Simulation summary

We ran PBE on a sheet of Hf3S5Te (+3% biaxial strain in its plane) and found that its ionization energy is 6.10 eV. When a sheet of PbO is calculated with PBEsol, the ionization energy is 4.70 eV. We ran PBE+D2 on a 2D sheet of zirconium(IV) molybdate (strained +2% along both in-plane axes) and found that its ionization energy is 8.72 eV. When a 2D sheet of aurous iodide is calculated with PBE, the ionization energy is 5.07 eV.